{"compound": "rhombohedral Ga₅PAs₄", "space_group": "R3m, No. 160", "system": "Sn_P center, 1 in 4", "method": "DFT-PBEsol", "unit-cell edge length a [Å]": 3.992, "length of lattice vector c [Å]": 49.00, "mean dopant-site bond length (CN = 4) [Å]": 2.568, "change in average atomic volume [%]": 1.816}
{"compound": "NaCl-type CrTe", "system": "Fe_Cr center, 1 in 16", "method": "DFT-PBE", "unit-cell edge length a [Å]": 5.698, "mean dopant-site bond length (CN = 6) [Å]": 2.839, "change in average atomic volume [%]": -1.291}
{"compound": "layered LiCoO₂", "method": "DFT-PBE", "unit-cell edge length a [Å]": 2.848, "length of lattice vector c [Å]": 14.01, "crystallographic density D_x [g/cc]": 4.955, "nearest-neighbor distance averaged over all atoms [Å]": 1.977, "minimum nearest-neighbour distance [Å]": 1.933, "observed": "a = 2.815, c = 14.05 Å (hexagonal, ordered rocksalt, 298 K), density 5.1 g/cm³ (α-NaFeO2 type, theoretical (X-ray) density)"}
{"compound": "orthorhombic Y₃TaO₇", "space_group": "Cmcm, No. 63", "method": "DFT-PBEsol", "unit-cell edge length a [Å]": 7.355, "lattice constant b [Å]": 10.43, "length of lattice vector c [Å]": 7.436, "crystallographic density D_x [g/cc]": 6.516, "nearest-neighbor distance averaged over all atoms [Å]": 2.085, "average distance from Ta to its 6 nearest neighbors [Å]": 1.977}
{"compound": "HfZrS2Te2", "space_group": "Pm", "method": "PBE+D3(BJ)", "unit-cell edge length a [Å]": 6.227, "lattice constant b [Å]": 3.743, "length of lattice vector c [Å]": 6.492, "crystallographic density D_x [g/cc]": 6.465, "nearest-neighbor distance averaged over all atoms [Å]": 2.647, "lattice angle β of the conventional cell [deg]": 90.05}
{"compound": "chalcopyrite AgInS2", "space_group": "I-42d", "system": "Hg substituting for Ag, 1 in 8", "method": "DFT-r2SCAN", "unit-cell edge length a [Å]": 5.918, "length of lattice vector c [Å]": 11.41, "mean dopant-site bond length (CN = 4) [Å]": 2.643, "change in average atomic volume [%]": 1.638}
{"compound": "trigonal GaAlNAs", "space_group": "P3m1, No. 156", "method": "DFT-PBE", "unit-cell edge length a [Å]": 3.559, "length of lattice vector c [Å]": 6.048}
{"compound": "Co2PBr", "space_group": "P-6m2", "method": "DFT-PBEsol", "unit-cell edge length a [Å]": 3.204, "length of lattice vector c [Å]": 6.185, "crystallographic density D_x [g/cc]": 6.907, "nearest-neighbor distance averaged over all atoms [Å]": 2.316, "minimum nearest-neighbour distance [Å]": 2.206}
{"compound": "cubic HfSiO₄", "space_group": "F4̄3m, No. 216", "method": "DFT-PBE", "unit-cell edge length a [Å]": 8.293, "crystallographic density D_x [g/cc]": 3.151, "nearest-neighbor distance averaged over all atoms [Å]": 1.693, "minimum nearest-neighbour distance [Å]": 1.642, "observed": "HfSiO4 (tetragonal, I41/amd): density 7 g/cm³ (298 K)"}
{"compound": "monoclinic In₂Ga₃ScN₆", "space_group": "Pm, No. 6", "method": "DFT-PBE", "unit-cell edge length a [Å]": 5.859, "lattice constant b [Å]": 3.374, "length of lattice vector c [Å]": 8.300, "crystallographic density D_x [g/cc]": 5.746, "nearest-neighbor distance averaged over all atoms [Å]": 2.020, "average distance from Sc to its 4 nearest neighbors [Å]": 2.097}
{"compound": "rhombohedral MgZnO₂", "space_group": "R3m, No. 160", "system": "Li_Zn center (site 1 of 2), 1 in 8", "method": "DFT-PBEsol", "unit-cell edge length a [Å]": 3.218, "length of lattice vector c [Å]": 31.50, "mean dopant-site bond length (CN = 4) [Å]": 1.988, "change in average atomic volume [%]": -0.869}
{"compound": "rhombohedral NaLiTaNbO₆", "space_group": "R3, No. 146", "system": "Pb_Li center, 1 in 4", "method": "DFT-PBEsol", "unit-cell edge length a [Å]": 5.468, "length of lattice vector c [Å]": 13.71, "mean dopant-site bond length (CN = 6) [Å]": 2.559, "change in average atomic volume [%]": 4.333}
{"compound": "hexagonal BiPd", "space_group": "P6₃/mmc, No. 194", "method": "DFT-PBEsol", "unit-cell edge length a [Å]": 4.263, "length of lattice vector c [Å]": 5.617, "crystallographic density D_x [g/cc]": 11.85, "nearest-neighbor distance averaged over all atoms [Å]": 2.821, "minimum nearest-neighbour distance [Å]": 2.809, "observed": "a = 4.23, c = 5.69 Å (sobolevskite), density 11.88 g/cm³ (sobolevskite, X-ray density)"}
{"compound": "orthorhombic WMo", "space_group": "Cmmm, No. 65", "method": "DFT-PBE", "unit-cell edge length a [Å]": 3.167, "lattice constant b [Å]": 4.487, "length of lattice vector c [Å]": 4.486, "crystallographic density D_x [g/cc]": 14.57, "nearest-neighbor distance averaged over all atoms [Å]": 2.746, "minimum nearest-neighbour distance [Å]": 2.746}
{"compound": "Zn5S3Se2", "space_group": "R3m", "system": "Ga substituting for Zn (site 4 of 5), 6.67% Ga", "method": "DFT-r2SCAN", "unit-cell edge length a [Å]": 3.890, "length of lattice vector c [Å]": 48.28, "mean dopant-site bond length (CN = 4) [Å]": 2.522, "change in average atomic volume [%]": 1.421}
{"compound": "monoclinic VMo₃Te₈", "space_group": "Pm, No. 6", "system": "P_Te center (site 4 of 8), 1 in 16", "method": "r²SCAN+D3(BJ)", "unit-cell edge length a [Å]": 6.366, "lattice constant b [Å]": 3.485, "length of lattice vector c [Å]": 13.30, "mean dopant-site bond length (CN = 3) [Å]": 2.358, "change in average atomic volume [%]": -1.591}
{"compound": "orthorhombic CrMnSb₂", "space_group": "Pnnm, No. 58", "method": "DFT-PBEsol", "unit-cell edge length a [Å]": 5.543, "lattice constant b [Å]": 6.883, "length of lattice vector c [Å]": 3.975}
{"compound": "AuSn", "system": "(101̄0)-cut slab, about 8 Å thick", "method": "DFT-PBEsol", "unit-cell edge length a [Å]": 4.336, "lattice constant b [Å]": 5.539, "nearest-neighbor distance averaged over all atoms [Å]": 2.780, "geometric thickness (center to center of the outermost atoms) [Å]": 5.848}
{"compound": "rhombohedral Sn₂STe", "space_group": "R3̄m, No. 166", "method": "DFT-PBEsol", "unit-cell edge length a [Å]": 4.258, "length of lattice vector c [Å]": 20.62}
{"compound": "InGaBi₂", "system": "(001)-cut slab, about 15 Å thick", "method": "DFT-PBE", "unit-cell edge length a [Å]": 4.857, "nearest-neighbor distance averaged over all atoms [Å]": 3.044, "geometric thickness (center to center of the outermost atoms) [Å]": 13.50}
{"compound": "rock-salt CaSe", "space_group": "Fm-3m", "system": "Te substituting for Se, 1 in 16", "method": "DFT-r2SCAN", "unit-cell edge length a [Å]": 5.974, "mean dopant-site bond length (CN = 6) [Å]": 3.072, "change in average atomic volume [%]": 1.554}
{"compound": "wurtzite BN", "method": "DFT-PBE", "unit-cell edge length a [Å]": 2.554, "length of lattice vector c [Å]": 4.222, "crystallographic density D_x [g/cc]": 3.457, "nearest-neighbor distance averaged over all atoms [Å]": 1.567, "minimum nearest-neighbour distance [Å]": 1.567, "observed": "a = 2.55, c = 4.215 Å (wurtzite (B4), X-ray powder diffraction), density 3.48 g/cm³ (wurtzite, 300 K)"}
{"compound": "cubic TiRuAgAl", "space_group": "F4̄3m, No. 216", "method": "DFT-PBE", "unit-cell edge length a [Å]": 6.261, "crystallographic density D_x [g/cc]": 7.682, "nearest-neighbor distance averaged over all atoms [Å]": 2.711, "minimum nearest-neighbour distance [Å]": 2.711}
{"compound": "vacancy-ordered double perovskite Rb₂PdCl₆", "space_group": "Fm3̄m, No. 225", "method": "DFT-PBEsol", "unit-cell edge length a [Å]": 9.812, "crystallographic density D_x [g/cc]": 3.446, "nearest-neighbor distance averaged over all atoms [Å]": 2.575, "minimum nearest-neighbour distance [Å]": 2.318, "observed": "a = 9.87 Å (cubic)"}